crystal	system	theory	remark	migration energy barrier for 3D percolation [eV]
zinc-blende CdTe	bromine interstitial migration, q=-1	RPA+ on HSE06's orbitals	this method missed its lab check	0.76